Crystal	Space group	Case	Functional	Formation energy [eV]
ordered In0.5Ga0.5S0.25Se0.75	#156	neutral gallium antisite on the indium site (next to 1 Ga and 3 S), 32-atom cell, from the pure elements	PET-MAD-S 1.6+D3(BJ) (machine-learned potential)	-0.1
ordered Cd0.5Zn0.5O	#8	neutral cadmium vacancy, under +3% of biaxial strain in the (10-10) plane (on the ordered crystal's own axes), 36-atom cell, from the pure elements	SevenNet-0 (machine-learned potential)	4.2